First-principles data

[HISS+SOC] Cd5S2SeTe2 in #8, (010) facet, film thickness 4.3 Å: theoretical smallest direct gap = 3.132 eV
[HSE06] MgTi2Sn in P4/mmm, neutral Ti-on-Sn antisite, 32-atom cell, from the pure elements (remark: doubtful: it includes the strain energy of another functional's geometry): defect formation energy = 2.04 eV
[HSE06] Co5NiGa6 in Cmmm, (010) surface, 18.1 Å film (remark: doubtful: it includes the strain energy of another functional's geometry): surface energy = 1.03 J/m²
[HSE06] Li2AgPSe4 in I-42m: density = 4.169 g/cm³, mean distance to the nearest neighbour = 2.351 Å, lattice constant a = 5.898 Å, mean distance from Li to its 4 nearest neighbours = 2.515 Å, mean distance from Ag to its 4 nearest neighbours = 2.726 Å
[HSE06] AsK2Li4Sb in #25, Ge substitutional on Sb, 1/4 substitution: theoretical gap between filled and empty levels = 0.586 eV, net spin moment of the cell = 0.999 μB, largest spin moment on one atom = 0.256 μB
[AM05] Ti4BiN2S in P-6m2, Zr substituting for Ti (site 1 of 2), 1 in 16 (remark: doubtful: it includes the strain energy of another functional's geometry): substitution energy = 0.07 eV
[SevenNet-l3i5 (machine-learned potential)] CGaMo2 in #160: lowest optical phonon at the zone centre (negative if imaginary) = 96.01 cm⁻¹
[r2SCAN] Cu2SeSnTe3Zn in #8, (010) facet, film thickness 4.2 Å: mean distance to the nearest neighbour = 2.532 Å, distance between the film's outermost nuclei = 4.213 Å, shortest distance between two atoms = 2.402 Å
[r2SCAN] BRh2Zn in #11: volume = 11.8 Å³ per atom
[r2SCAN] Ag7Pt3 in #25, (110) facet, film thickness 4.6 Å: surface energy = 1.15 J/m²
[PBEsol+SOC] BaFe2O9SnSr2 in #164: largest spin moment on one atom = 3.097 μB, largest orbital moment on one atom, in size = 0.016 μB
[PBEsol] AuCrPd3 in #15, (001) facet, film thickness 9.0 Å (remark: not the ground state): density of states within about 0.2 eV of the Fermi level = 1.121 states/eV per atom, spin polarisation near the Fermi level = 59.60 %, largest spin moment on one atom = 3.450 μB
[r2SCAN] V3C in Cmcm: lattice constant a = 2.979 Å, lattice constant b = 8.471 Å, lattice constant c = 6.799 Å, density = 6.382 g/cm³, mean distance to the nearest neighbour = 2.182 Å, shortest distance between two atoms = 2.135 Å
[PBEsol] Ti2Cr2C3 in C2/m, (110) surface, 11.3 Å film: theoretical band gap = 0.00 eV
[HSE06] Co2GeZn in #123, (110) facet, film thickness 4.0 Å: net moment = 0.91 μB per atom
[r2SCAN+SOC] Ir4Cu in I4/m, (101) surface, 6.4 Å film: work function = 4.90 eV
[HSE06] InPdPtSc in #216: density of states within about 0.2 eV of the Fermi level = 0.377 states/eV per atom, mean Fermi velocity = 8.409 10⁵ m/s
[r2SCAN+rVV10] CrMo2N4V in #187, Nb substitutional on Mo, 1/8 substitution: substitution energy = -1.17 eV
[r2SCAN] Al3CuGe2InMg2 in #38: volume = 17.9 Å³ per atom
[PBEsol] Ge6NbSc9 in #162, far configuration: interaction energy of the pair (negative for attraction) = -0.286 eV
[r2SCAN] Co7Ge6Ti4 in #229, Sn substitutional on Ge, 1/12 substitution: lattice constant a = 7.632 Å, mean distance from the doped site to its 5 nearest neighbours = 2.508 Å, change in volume per atom = 1.641 %
[SCAN+rVV10] Al3CoNiRh in #99: density of states within about 0.4 eV of the Fermi level = 0.308 states/eV per atom, spin polarisation near the Fermi level = 19.37 %, largest spin moment on one atom = 0.788 μB
[r2SCAN] CuZn15 in P-6m2: lattice constant a = 5.394 Å, lattice constant c = 8.766 Å
[PBEsol] GaRh2Ta in #123: bulk modulus = 241 GPa
[PBEsol] AgIrLa2 in #166, (11-20) facet, film thickness 12.6 Å: density of states within about 0.2 eV of the Fermi level = 0.564 states/eV per atom
[SOGGA] YScGa in P4/nmm (remark: doubtful: it includes the strain energy of another functional's geometry): energy of formation = -0.46 eV per atom
[BEEF-vdW] BiZr in #198, neutral N in an interstitial position, 32-atom simulation cell, Zr-rich chemical potentials (remark: doubtful: it includes the strain energy of another functional's geometry): defect formation energy = -0.56 eV
[r2SCAN+D3(BJ)-ATM+SOC] Hf2AuN in P63/mmc, Ag substituting for Au, 1 in 8 (remark: doubtful: it includes the strain energy of another functional's geometry): substitution energy = 1.06 eV
[EAM (force field)] FeTa5 in #123, (101) facet, film thickness 12.1 Å: surface energy = 2.59 J/m²
[PET-OMat-S (machine-learned potential)] Co2FeNi in #160: energy of formation = 0.01 eV per atom
[HSE06] Li2N2Ti in #164, (11-20) facet, film thickness 9.1 Å: theoretical band gap = 2.55 eV
[PET-MAD-S 1.6 (machine-learned potential)] CGeSi8Sn6 in #8: longitudinal speed of sound in a polycrystal = 5.170 km/s, transverse speed of sound in a polycrystal = 2.920 km/s, elastic Debye temperature = 335.1 K